Q: What does r2SCAN+rVV10 give for Y₈CN₃ [R3̄m]?
A: The crystal density is 4.95 g/cm^3, the energy relative to the most stable decomposition products is 52 meV per atom, the atomisation energy per atom is 5.81 eV atom⁻¹ and the DOS at E_F is 0.51 per eV per atom.

Q: What does r2SCAN+rVV10 give for Zn₂(PO₄)(OH) [P1̄]?
A: The crystal density is 4.22 g/cm^3, the energy relative to the most stable decomposition products is -20 meV per atom and the atomisation energy per atom is 4.57 eV atom⁻¹.
When it is measured, the density is 4.12 g/cm³ (tarbuttite, single crystal, yellowish natural crystals).